Simulation summary

compound, symmetry, functional, result
2L-Ta4Co2PdSe12, -, r²SCAN+rVV10, interlayer normal stiffness 65.8 GPa/nm; interlayer shear force constant per unit area 16.9 GPa/nm; spacing between the closest atomic planes of the two layers 1.27 Å
LuB3, Pmc21, r²SCAN, bulk modulus B0 174 GPa